DFT results

Formula; Symmetry; Theory; Result
InSrGe; Pnma; r²SCAN; "per-atom electron population of the occupied Ge(4p) states 3.3; EF-referenced center of mass of the occupied Ge 4p partial DOS -2.56 eV"
KNbSi2O7; P4bm; r²SCAN; "effective hole mass parallel to the ab plane 4.5 mₑ; c-axis hole effective mass 1.6 mₑ"
NiFr2H4; P42/mnm; HSE; "computed minimum direct band gap 3.51 eV; computed band gap with SOC 3.42 eV; computed min. direct gap (incl. SOC) 3.47 eV"
AgSc2; I4/mmm; r²SCAN; "abs. cross section per particle volume (small sphere in water, 400–700 nm) 25 μm²/μm³; abs. cross section per particle volume (small sphere in water, 700–1350 nm) 7.5 μm²/μm³"